r²SCAN+rVV10 gives Cu_Al at the CSL interface between Al3Sc(111) and bilayer graphene (one solute atom per 0.87 nm², matched at 3:16 surface cells, rotated by 30°, graphene strained by 1.8% and 1.8%) (remark: not checked against measurements; an idealized interface, with no sites tried inside the graphene) a ΔE_seg for the lowest-energy segregation site, bulk Al3Sc substitutional reference (negative = attractive) of 0.45 eV.